Calculated properties

Q: What does PBE give for the (0 0 1) facet of Bi2In2Ni3 [C2/m] (film 5.2 angstroms in thickness)?
A: The surface energy is 0.4 J/m².

Q: What does SevenNet-l3i5 (machine-learned potential) give for a substitutional arsenic impurity at the tellurium site (site 3 of 5) in Mo2W2Se3Te5 [Pm] (1/10 substitution) (remark: doubtful: it includes the strain energy of another functional's geometry)?
A: The substitution energy is 0.2 eV.

Task: estimate the PET-OMat-S (machine-learned potential) result for the (1 1 0) facet of L10 AuNi (film 8.3 angstroms in thickness).
Answer: surface energy 1.4 J/m²

Task: estimate the PBEsol result for the (100) surface of SrCuMnAs2 [I-4m2] (8.1 Å film).
Answer: work function 4.0 eV